Within r²SCAN on r²SCAN+rVV10 geometries, a Cl atom (bonded to Si of the surface) of the adsorbed product of the step HfCl4 → HfCl3* + Cl* on bare (0001) β-Si3N4 (adsorption density 0.67 nm⁻²) (remark: the surface is metastable, as it has a lower form; the product may have lower forms) is found to have a ground-state QTAIM charge of Cl of -0.77 e, an atoms-in-molecules (AIM) charge on Cl with the core vacancy present and its charge counted of 0.01 e and an adsorbate Bader electron gain in the core-hole state (overstates charge transfer) of 0.18.
non-resonant production of the Sr⁺/F⁻ ion pair by electron impact on gaseous SrF was studied in ωB97M-V//ωB97X-D3(BJ) (remark: not checked against measurements), where its thermodynamic threshold energy at 0 K equals 7.82 eV.
one Zr atom on free-standing graphene with a divacancy was studied in HSE06+rVV10 on r²SCAN+rVV10 geometries (remark: the same calculation in r2SCAN+rVV10 missed its lab check), where its E_bind at the most favourable binding site, free-atom reference, positive when bound equals 8.53 eV, its energy at the penetration transition state, referenced to the free atom equals -6.12 eV, its ΔE at the most stable site, relative to an adatom on the defect-free sheet equals -6.53 eV and its transition-state energy of through-layer migration, adatom on the pristine layer as reference equals -4.11 eV.
Within CCSD(T)//ωB97X-D3(BJ), the gas-phase dissociative electron attachment e⁻ + GaH3(SMe2) → GaH2(SMe2) + H⁻ (remark: not checked against measurements) is found to have a thermodynamic threshold energy at 0 K of 2.78 eV.
Within ωB97M-V/SMD//B3LYP-D4, the aqueous oxidation of the Si-H bond of Si(SiH3)2F-H (a cluster model of silicon) by H2O2 with HF (3 further explicit waters, etchant at 1 mol/L, its parts already together, an alternative to the lowest path found, multistep oxidation) (remark: this method missed its lab check) is found to have an overall free-energy barrier ΔG‡ (25 °C, largest climb from the reactants or any earlier minimum) of 104.7 kJ/mol.
Within B3LYP-D4/C-PCM, the aqueous cleavage of the Hf-O bond of Hf(OH)3-OHf(OH)3 (a cluster model of HfO2) by HF2⁻ (2 further explicit waters, etchant at 1 mol/L, a path on which the metal first binds the new group) (remark: this method missed its lab check; the metal has fewer neighbors than in many solids, so may react far more easily than its film; the metal may hold too few waters; ωB97M-V's barriers on metals are below measured ones; forms with a further bridge, which can be much lower, were left out) is found to have a Gibbs free energy increase at 25 °C between the two points that define the ωB97M-V barrier of 55.1 kJ/mol.
the gas-phase dissociation IrCl(NH2)⁺ → IrCl⁺ + NH2 was studied in ωB97M-V//ωB97X-D3(BJ) (remark: not checked against measurements), where its energy change on dissociation at 0 K equals 3.58 eV.
Within r²SCAN+rVV10//rev-vdW-DF2, SiH2N(C(CH3)(NCH(CH3)2))(CH(CH3)2)* → iPr-amd* + SiH2* on the Ni-terminated δ-Ni2Si(100) surface (axes b < a < c) (iPr-amd: N,N'-diisopropylacetamidinate) (remark: the same calculation in rev-vdW-DF2 missed its lab check) is found to have a transition-state energy relative to the adsorbed reactant of 0.66 eV.
Within r²SCAN+rVV10//rev-vdW-DF2, AlH(N(CH3)2)2* on Al/Sc-terminated Al3Sc(111) (remark: the same calculation in rev-vdW-DF2 missed its lab check) is found to have a surface binding energy of the adsorbate, Eb (negative if bound) of -2.23 eV and a formation energy relative to Al(s), CH4(g), NH3(g) and H2(g) of 1.99 eV.
Within LAK ΔSCF on r²SCAN geometries, an O atom (bonded to 3 Al at 1.74 to 1.82 Å; 3.9 Å into the amorphous Al2O3 from the electrode's outer plane) in a stack of TiN(001)/amorphous Al2O3/TiN(001) (remark: atoms' shifts narrowly missed their lab check; one small model of the interface; the stack has a lower, rebuilt form; the shift's zero is unsure by a few tenths of an eV) is found to have an O 1s binding energy shift relative to the average in amorphous Al2O3 at 3 to 5.5 Å from the metal of 0.02 eV.
One HF molecule in hydrogenated amorphous silicon carbonitride (a-SiCN:H, 39 at.% H, Si36N22C28H54 cell) (at the bottleneck of one simulation cell, centered 1.91 Å from the nearest atom of the unperturbed glass, shortest guest–host contact H···H 1.88 Å) was studied in transition-state theory on r²SCAN+rVV10 (remark: not checked against measurements; the glass is a bond-switching model; may hold only below about 10^-1 Pa; for the intact gas, which may also react with the glass; uncertain by an order of magnitude or more; a real film may be far more permeable), where its log10 of that cell's dilute-gas permeability in mol/(m s Pa) at 25 °C equals -11.2.
Within harmonic transition-state theory on rev-vdW-DF2, the reaction MoO2Cl2* + SiCl3* → MoO2Cl* + SiCl4* on Mo/Si-terminated tetragonal MoSi2(110) (remark: this method missed its lab check on barriers) is found to have a log10 of the forward rate constant in s⁻¹ at 200 °C, per site at unit coverages of 5.0, a log10 of the forward rate constant in s⁻¹ at 300 °C, per site at unit coverages of 6.5, a log10 of the forward rate constant in s⁻¹ at 400 °C, per site at unit coverages of 7.5 and a common logarithm of the rate constant of the back reaction in s⁻¹ per site, at 300 °C and unit coverages of 10.0.
An O atom (bonded to 2 In and 1 Ga; to 3 In without the defect; 3.06 Å from the defect) at an O vacancy holding one H (charge -1; as H on metal; the missing O was bonded to 2 In, 1 Ga and 1 Zn; nearest metals Ga at 1.8 Å, Zn at 1.9 Å, In at 2.3 Å, In at 3.5 Å and In at 3.6 Å) in amorphous InGaZnO4 (cooled at 270 K/ps) was studied in r2SCAN (remark: such values missed their lab check; a learned potential made the glass; metals trap two of the electrons, and in HSE06 such forms are almost never as stable as charge +1; includes a lasting rearrangement of the glass), where its ¹⁷O quadrupole coupling C_Q (eQV_zz/h) equals 3.64 MHz and its EFG asymmetry parameter η equals 0.14.
Within r²SCAN+rVV10, the rutile phase of TiO2 ((111) film, in-plane lattice parameters shifted 50% of the way to those of MoO2, space group C2/c, axes a ≤ b as in the ideal rutile cell) (remark: this method missed its lab check; r2SCAN+rVV10 missed a lab check of how strain shifts anatase's soft mode; undoped rutile TiO2 comes out much too soft) is found to have a soft-mode frequency (E ∥ a) of 102 1/cm, a soft-mode frequency along the b axis of 102 1/cm, a soft phonon frequency for polarization along c of 86 1/cm, a soft-mode share of the a-axis lattice permittivity of 0.28, a relative weight of the soft mode in the phonon part of the permittivity (E ∥ b) of 0.28 and a soft-mode dielectric strength normalised to the sum over all polar phonons (E ∥ c) of 0.40.
The reaction H2O(g) + H* → OH* + H2(g) (exchange with a surface group; the molecule's H atom bonds to the surface group's H atom, and the rest of the molecule stays on the surface) at a surface Ga atom on otherwise clean GaN(11-20) (periodic cell with a 1.14 nm² cross section) was studied in transition-state theory on RPBE//r²SCAN+rVV10 (remark: not checked against measurements; the barrier may be largely the molecule's release from another site), where its base-10 logarithm of the forward reaction rate (s⁻¹ per vacant site) for the gaseous reactant at 1 Torr and 700 °C equals -1.0, its base-10 logarithm of the forward reaction rate (s⁻¹ per vacant site) for the gaseous reactant at 1 Torr and 900 °C equals -0.4, its base-10 logarithm of the forward reaction rate (s⁻¹ per vacant site) for the gaseous reactant at 1 Torr and 1100 °C equals 0.1, its log10(kf/s⁻¹) at 700 °C starting from the adsorbed pre-reaction complex equals 5.0, its log10(kf/s⁻¹) at 900 °C starting from the adsorbed pre-reaction complex equals 6.5 and its log10(kf/s⁻¹) at 1100 °C starting from the adsorbed pre-reaction complex equals 7.5.
cyclo[C(CH2CH3)(SiCl2)CHCHCHCH]* → cyclo[C(CH2CH3)(SiCl)CHCHCHCH]* + Cl* on Ru/Si-terminated CsCl-type RuSi(110) was studied in r²SCAN+rVV10//rev-vdW-DF2 (remark: not checked against measurements), where its reaction energy relative to isolated adsorbed species, without coadsorbate interactions equals 0.35 eV.
An In atom (with a share of the trapped electrons; neighbours O at 2.16, 2.17, 2.31 and 2.36 Å; nearest metal In at 3.04 Å; 2.89 Å from the defect) at interstitial H (charge -1; as a hydroxyl; nearest metals In at 2.3 Å, Zn at 2.3 Å, In at 2.4 Å, In at 2.5 Å and In at 2.9 Å) in amorphous ternary oxide containing indium and zinc in a mole ratio of 2 to 1 was studied in r²SCAN ΔSCF (remark: not checked against measurements; a learned potential made the glass; it may ionize in a larger cell; metals trap two of the electrons, and in HSE06 such forms are almost never as stable as charge +1; includes a lasting rearrangement of the glass; without the cell's charged background, about 0.2 eV higher per unit of positive charge), where its ΔBE(In 3d) relative to the In mean in the defect-free film equals -0.65 eV.
Within LDA, charge-compensated Y/Ce co-doped polar orthorhombic Hf0.5Zr0.5O2 (Pca2_1) with Y on 6.25% and Ce on 3.12% of cation sites and vacancies on 1.56% of O sites (stress-free, Zr15Hf14Y2CeO63 SQS supercell, one configuration) (remark: not checked against measurements) is found to have a computed VBM–CBM gap (counting any defect levels) of 1.82 eV.
4H-SiC(0001), with one H on each top Si atom, after adsorbing 3.1 HCl per nm² (lateral cell area of 0.98 nm²) was studied in r²SCAN+rVV10 (remark: a rebuilt layer, which a real surface needn't reach; on the hexagonally stacked one of this polytype's two terraces), where its mean net atomic charge (Bader) of added H with 1 Si neighbours equals -0.70 e and its average H–Si bond length of added H bonded to 1 Si equals 1.473 Å.
The reaction MoO2Cl2 → MoO2Cl* + Cl* at a full inhibitor layer of 3-hexyne (bound by hexyne → C6H9* + ½ H2; 2.8 per nm²), less one molecule per cell, on clean TiN(100) (lateral cell area 1.78 nm², under 10 Pa of gas) was studied in transition-state theory on r²SCAN+rVV10 (remark: not checked against measurements; its electronic state is in doubt; the product can fall back, so it assumes a further step that takes 1 s; with estimated vibrations), where its log10(r_net / s⁻¹) per site at 250 °C, competing reactions neglected equals -5.9, its log10(r_net / s⁻¹) per site at 400 °C, competing reactions neglected equals -4.4 and its log10(r_net / s⁻¹) per site at 550 °C, competing reactions neglected equals -3.4.
Within HSE06, K2Au3 in Immm (r2SCAN structure, axes a < b < c) is found to have a specific Sharvin conductance, (001) plane of 0.134 ×10¹⁵ S/m², a specific Sharvin conductance, (100) plane of 0.290 ×10¹⁵ S/m², a specific Sharvin conductance, (010) plane of 0.304 ×10¹⁵ S/m², a specific Sharvin conductance, (110) plane of 0.339 ×10¹⁵ S/m², a specific Sharvin conductance, (101) plane of 0.280 ×10¹⁵ S/m² and a specific Sharvin conductance, (011) plane of 0.284 ×10¹⁵ S/m².
Within ωB97M-V/SMD//B3LYP-D4, the aqueous cleavage of the Si-N bond of Si(OSiH3)(NH2)2-NHSiH3 (a cluster model of silicon oxynitride) by acid hydrolysis with H3O⁺ (3 further explicit waters, etchant at 1 mol/L, associative path) (remark: this method missed its lab check) is found to have an electronic energy of the reactant complex relative to the isolated reactants of -81.0 kJ/mol, a TS1 electronic energy relative to the free reactants (Si-O bond forms) of -79.0 kJ/mol, an electronic energy of INT1 (adduct) relative to the isolated reactants of -98.1 kJ/mol, an Eel(TS2, H transfer) − Eel(separated reactants) of -83.4 kJ/mol, an electronic energy of the adduct intermediate IM2 with respect to the separated reactants of -84.0 kJ/mol and a third transition-state electronic energy for 2 hydrogen transfers, referenced to infinitely separated reactants of -83.7 kJ/mol.
Bi6/H-Si(111), with one H on every top Si atom (putative global minimum, unreacted with the surface) was studied in rev-vdW-DF2 (remark: the same calculation in r2SCAN+rVV10 missed its lab check; rests on an intact structure that is metastable against reacting with the surface), where its cluster binding energy per atom vs. separated adatoms on the surface (positive = bound) equals 2.11 eV and its E_detach (one atom to an isolated adatom) equals 2.60 eV.
the gas-phase dissociative electron attachment e⁻ + AlMe(CF3) → Al(CF3) + CH3⁻ was studied in CCSD(T)//ωB97X-D3(BJ) (remark: not checked against measurements), where its thermodynamic threshold energy at 0 K equals 1.72 eV.